Gd2UO4Se (R-3m)
functional: r2SCAN meta-GGA
formation energy: -3.46 eV per atom

ScRu3Sn2 (P-3m1)
functional: r2SCAN meta-GGA
formation energy: -0.47 eV per atom

YHfO3F (P2_1/c)
functional: r²SCANh
formation energy: -4.01 eV per atom

sodium metaphosphate (C2/c)
functional: r2SCAN meta-GGA
formation energy: -2.39 eV per atom
observed: NaPO3 (phase not stated): formation enthalpy = -1207 kJ/mol, or -2.502 eV/atom (298.15 K)

TiPdP (P-62m)
functional: r2SCAN meta-GGA
formation energy: -0.97 eV per atom

ε-niobium(III) nitride (P6_3/mmc)
functional: DFT (PBE)
formation energy: -0.94 eV per atom
observed: NbN (phase not stated): formation enthalpy = -56.2 kcal/mol (298 K)

RbVCl3 (P6_3/mmc)
functional: HSE06+D3
formation energy: -2.08 eV per atom

magnesium indium selenide (R-3m)
functional: r²SCAN+rVV10
formation energy: -0.91 eV per atom

AgCd2I7 (I2_12_12_1)
functional: DFT (PBE)
formation energy: -0.40 eV per atom

Na2Tl5 (P4/mbm)
functional: r2SCAN meta-GGA
formation energy: -0.05 eV per atom

Sc5Hf2C2N5 (R-3m), no spin
functional: r2SCAN meta-GGA
formation energy: -1.80 eV per atom

Na2Fe3O4N (P2_1)
functional: r2SCAN meta-GGA
formation energy: -1.38 eV per atom